Calculated properties

G0W0@r2SCAN + r2SCAN relaxation energies gives a N interstitial in cubic ordered Ga0.25Al0.75P (P-43m) (ordered phase of the alloy) (remark: a lower state may be missing; not converged with the cell's size; not checked against measurements) a charge-state transition level (0/1+) referenced to the VBM of 0.58 eV and a charge-state transition level (1-/0) referenced to the VBM of 1.63 eV. DD-RSH-CAM predicts that vanadium on the Ce site in ceria (CeO2) (remark: less sure for a partly filled d or f shell; r2SCAN misplaces the host's 4f levels; this method missed its lab check) has a charge-state transition level (1+/2+) referenced to the VBM of 1.09 eV, a charge-state transition level (1+/2+) under the CBM of 4.05 eV, a charge-state transition level (1-/1+) referenced to the VBM of 3.06 eV and a charge-state transition level (1-/1+) under the CBM of 2.07 eV. r2SCAN with HSE06 band edges gives an Ar interstitial in C-type La2O3 (remark: the carriers may be the host's own; a lower state may be missing; r2SCAN misplaces the host's 4f levels; the host's gap may be too narrow; the carriers probably lie mostly on the host's atoms) a charge-state transition level (1-/0) referenced to the VBM of 4.46 eV and a charge-state transition level (1-/0) under the CBM of 0.46 eV. DFT-HSE06 predicts that gold ad-atom on a free-standing BiOCl sheet one layer thick (remark: depends on the cell's size; the same atoms are lower as another defect; one charge is never the lowest in HSE06 (negative U); such values missed their lab check) has a charge-state transition level (1-/0) referenced to the VBM of 2.44 eV, a charge-state transition level (1-/0) under the CBM of 1.33 eV and an absolute (0/-1) transition level (vacuum level = 0) of -5.74 eV. HISS predicts that Sc on the Hf site in polar orthorhombic HfO2 (Pca2_1) (total magnetization (μB): 2 for q = +1, 1 for q = 0) (remark: the same atoms are lower as another defect; the host itself traps this carrier about as well; this method missed its lab check) has a charge-state transition level (0/1+) referenced to the VBM of 1.04 eV and a charge-state transition level (0/1+) under the CBM of 5.93 eV. HISS predicts that a P–vacancy defect pair (P_N–V_N) in wurtzite GaN (total magnetization (μB): 0 for q = +3, 1 for q = +2) (remark: one charge is never the lowest (negative U); this method missed its lab check) has a charge-state transition level (2+/3+) referenced to the VBM of 0.95 eV and a charge-state transition level (2+/3+) under the CBM of 3.11 eV. DD-r2SCAN predicts that Zn on the Cu site in cuprite (Cu2O) (total magnetization (μB): 0 for q = +1, 1 for q = 0) has a charge-state transition level (0/1+) referenced to the VBM of 1.32 eV and a charge-state transition level (0/1+) under the CBM of 0.82 eV. DFT-HSE06 gives Re on In's site in In3AlAs4 (P-43m) (an ordered alloy) (remark: spin-orbit coupling matters here, and is left out; less sure for a partly filled d or f shell; a charge may not be stable) a charge-state transition level (1+/2+) referenced to the VBM of 0.12 eV and a charge-state transition level (1+/2+) under the CBM of 0.92 eV.